Calculated properties

B3LYP-D4/C-PCM with 12 explicit outer waters gives aqueous [WO(C6H6O7)(OH)(H2O)] (octahedral, doublet, ligand bound by 1 alcohol OH and 2 carboxyl O, protonated at carboxyl O and coordinated alcohol O; ligand, in any protonation state: citrate) a number of hydrogen bonds accepted from the outer waters of 4.